Within PET-OMAD-S (machine-learned potential), LaAlTeSe (P1) (2 + 2 superlattice) is found to have a ΔHf of -1.16 eV per atom. Co2NbPt2Ru2Ta (Pmmm) (1 + 1 superlattice) was studied in GGA-PBEsol, where its average volume per atom equals 13.7 Å3/atom. Within GGA-PBEsol, Cd3SSeTe4Zn3 (P1) (2 + 2 superlattice) (remark: doubtful: the gap is so narrow that the bands may be inverted) is found to have a hole effective mass mh* harmonically averaged over directions of 0.147 mₑ. Within r2SCAN+rVV10, PdPtZr6 (Pm-3) (remark: doubtful: it includes the strain energy of another functional's geometry) is found to have a ΔHf of -0.46 eV per atom. Within HSE, Ca2La2Zn2Al (R3m) (4 + 4 superlattice) is found to have a DOS within ~0.4 eV of EF of 0.713 states/eV per atom. ZrTaV2GeSi (P4mm) (1 + 1 superlattice) was studied in SevenNet-0 (machine-learned potential), where its average volume per atom equals 15.9 Å3/atom. CsKNbVN4 (F-43m) (1 + 1 superlattice) was studied in HSE, where its ρ equals 3.986 g/cm³, its mean distance to the closest neighbouring atom equals 2.236 Å, its lattice parameter a equals 8.526 Å, its mean nearest-neighbour (NN) distance of vanadium for a coordination number of 4 equals 1.782 Å and its mean nearest-neighbour (NN) distance of niobium for a coordination number of 4 equals 1.910 Å. Au2ScTi (Pmm2) (1 + 1 superlattice) was studied in GGA-PBEsol, where its B0 equals 128 GPa. Within MS-B86bl, Ta4VW (Pmmm) (1 + 1 superlattice) (remark: doubtful: it includes the strain energy of another functional's geometry) is found to have a ΔHf of -0.02 eV per atom. Within SCAN+rVV10, a sheet of CaClSTl is found to have a calculated energy band gap of 3.12 eV. Within GGA-PBEsol, Al4Mn2NiPd (Pmmm) (2 + 2 superlattice) is found to have a DOS within ~0.4 eV of EF of 0.527 states/eV per atom, an electron spin polarization in an energy window around EF of -32.17 %, a maximum site-projected spin moment of 2.104 μB, a magnetocrystalline anisotropy energy (positive for an easy axis) of 0.101 meV/atom, an E_MCA/V (easy axis positive) of 1.275 MJ/m³ and a local orbital moment on the most magnetic species of 0.024 μB. Within r²SCAN, AgCd2Li2 (P4/m) (1 + 1 superlattice) is found to have a ρ of 6.510 g/cm³, a length of lattice vector c of 3.772 Å and a mean nearest-neighbour (NN) distance of cadmium for a coordination number of 12 of 2.944 Å. GeNiPd (P4/nmm) was studied in r2SCAN-L (remark: doubtful: it includes the strain energy of another functional's geometry), where its ΔHf equals -0.40 eV per atom. CaSSeY (P4mm) (4 + 4 superlattice) was studied in MACE-MPA-0 (machine-learned potential), where its average volume per atom equals 23.5 Å3/atom. S2SeTeZn4 (I-4) was studied in r²SCAN, where its average volume per atom equals 22.4 Å3/atom. Within PET-OMat-S (machine-learned potential), GeNb6Sb (Pm-3) (1 + 1 superlattice) is found to have a Debye temperature ΘD from the average sound velocity of 318.7 K. CaMgN3P (Cm) (1 + 1 superlattice) was studied in SevenNet-0 (machine-learned potential), where its isotropic shear modulus μ (Hill approximation) equals 53.90 GPa, its isotropic Young's modulus in the Voigt–Reuss–Hill (VRH) scheme equals 142.1 GPa, its largest normal-mode wavenumber at the simulation cell's Brillouin-zone center equals 968.7 cm-1, its VRH Poisson's ratio equals 0.318, its polycrystalline P-wave velocity equals 8.200 km/s and its transverse sound velocity vt of the polycrystalline aggregate equals 4.239 km/s. GaLaMgY (P4mm) was studied in r²SCAN, where its average volume per atom equals 27.0 Å3/atom. Within r²SCAN, Pt3Rb2S2Se2 (Cmmm) (2 + 2 superlattice) is found to have a me* of 0.79 mₑ. Within MACE-MPA-0 (machine-learned potential), ordered Ta0.5Nb0.5As2 (P2/m) (1 + 1 superlattice) is found to have an isotropic shear modulus μ (Hill approximation) of 79.49 GPa, an isotropic Young's modulus in the Voigt–Reuss–Hill (VRH) scheme of 201.2 GPa, a VRH Poisson's ratio of 0.266, a polycrystalline P-wave velocity of 5.336 km/s, a transverse sound velocity vt of the polycrystalline aggregate of 3.015 km/s and a Debye temperature ΘD from the average sound velocity of 379.9 K. Within GGA-PBEsol, Ni2Pd2Si (Cmmm) (3 + 3 superlattice) is found to have an average volume per atom of 13.2 Å3/atom. Within SG4, BaCd2Sb4Sr (P4/nmm) (2 + 2 superlattice) is found to have an average volume per atom of 29.2 Å3/atom. Within HSE12, a sheet of FI2La (two layers, turned 180°, I over La) is found to have an E_vac − E_VBM of 7.37 eV. CCuNSe (R3m) was studied in PET-OMAD-S (machine-learned potential), where its isotropic shear modulus μ (Hill approximation) equals 14.18 GPa, its isotropic Young's modulus in the Voigt–Reuss–Hill (VRH) scheme equals 38.56 GPa, its c11 equals 51.42 GPa, its c12 equals 28.79 GPa, its c13 equals 31.46 GPa and its c33 equals 181.8 GPa.